According to r2SCAN+U, Cs4NiO5 (P-1, triclinic) (remark: the magnetic order is undecided) has a largest local moment of 0.83 Bohr magnetons, a net magnetization of 0.05 T and a ferromagnetic stabilization energy relative to the lowest competing magnetic order of 0.0 meV per magnetic atom.
At the r2SCAN+rVV10 level, lutetium oxide fluoride (Pnma, orthorhombic) shows a volume per atom of 11.5 Å³ per atom.